DFT results

Re$_2$MnNiSi$_2$ (space group Ama2) / DFT (r2SCAN) / formation energy from the elements -0.21 eV atom⁻¹
Ti4Re3Cu (space group P4/mmm) / DFT (r2SCAN) / mean atomic volume 14.9 Å³ per atom